{"compound": "α-cristobalite SiO2(101) with a single-silanol surface concentration of 4.9 × 10¹⁴ cm⁻²", "system": "reaction O-Zr(NEtMe)3* → O-Zr(NEtMe)(NMeCHMe)* + HNEtMe (hydrogen transfer between ligands; following O-H* + Zr(NEtMe)4 → O-Zr(NEtMe)3* + HNEtMe; the grafted Zr is bonded to one O and one OH of the surface), simulation cell of area 1.63 nm²", "method": "transition-state theory on rev-vdW-DF2//r²SCAN+rVV10", "remark": "not checked against measurements; the products lie above the transition state", "log10 of the rate constant of crossing the barrier in s⁻¹ (100 °C)": -2.4, "log10 of the rate constant of crossing the barrier in s⁻¹ (200 °C)": 0.8, "log10 of the rate constant of crossing the barrier in s⁻¹ (300 °C)": 3.0, "log10 of the rate constant of crossing the barrier in s⁻¹ (400 °C)": 4.5}